Task: estimate the r2SCAN molecular dynamics result for the recoil ejection of Cu from the surface of O/Cu(111) at a coverage of 9.1 atoms/nm² (kick along the outward normal to the Cu atom, which has 6 Cu-Cu and 2 Cu-O bonds to the surface and lies 0.75 Å below the highest atom, 0.66 nm² cell at 0 K) (remark: not checked against measurements).
Answer: estimated outward kinetic energy Ek retained by the copper atom after ejection by a recoil of 8.158 eV 1.13 eV